Simulation summary

With RPBE//rev-vdW-DF2, we obtain for the reaction Mo(CH2CHCH2)Cp(CO)2* → Mo(CH2CCH2)Cp(CO)2* + H* on Mo(321) (remark: an adsorbate's ring lies on the surface, and has nearly left its metal; the barrier may be too low, as DFT didn't follow the whole path; the barrier may be far too high, as the path may not begin at the reactant's lowest pose) a forward barrier Ea,fwd, referenced to the adsorbed reactant of 0.04 eV.
Calculations on the reaction COOH* → CO* + OH* on Rh(100) with rev-vdW-DF2 (remark: this method missed its lab check; the saddle is mainly another motion than the bond's breaking) yield a forward barrier Ea,fwd, referenced to the adsorbed reactant of 0.59 eV.
Calculations on CH3OH(ads) → CH2OH(ads) + H(ads) on Ru(10-15) with 0.6 nm⁻² of preadsorbed para-cymene (1.69 nm² cell, cymene: p-cymene) with RPBE//rev-vdW-DF2 (remark: the search may have missed a lower arrangement of the layer) yield a forward barrier Ea,fwd, referenced to the adsorbed reactant of 0.68 eV and an Ea of the reverse step, with the products adsorbed apart as the reference of 0.98 eV.
Calculations on the reaction Ir(CH3C(O)CHC(CH2)O)(acac)* → Ir(acac)* + CH3C(O)CHC(CH2)O* on Al/Ir-terminated IrAl(110) (acac: acetylacetonate) with r2SCAN+rVV10//rev-vdW-DF2 (remark: the same calculation in rev-vdW-DF2 missed its lab check) yield a forward barrier Ea,fwd, referenced to the adsorbed reactant of 0.77 eV.